When a Pca2_1 Hf₀.₅Zr₀.₅O₂ (001) slab in vacuum (6 cation layers) (polar axis c, Hf and Zr in alternate planes, with 2 H2O taken up on each face per 26 Å² cell, faces named by its polarization as cut) is calculated with r2SCAN+rVV10 (remark: not checked against measurements; the film left that phase as it relaxed, and what it became depends on the search), the mean bond length in cation layer 1 (counted from the polarization's positive face) is 2.125 Å, the mean bond length in cation layer 2 (counted from the polarization's positive face) is 2.117 Å, the mean bond length in cation layer 3 (counted from the polarization's positive face) is 2.119 Å, the mean bond length in cation layer 4 (counted from the polarization's positive face) is 2.119 Å, the mean bond length in cation layer 5 (counted from the polarization's positive face) is 2.118 Å and the mean bond length in cation layer 6 (counted from the polarization's positive face) is 2.125 Å.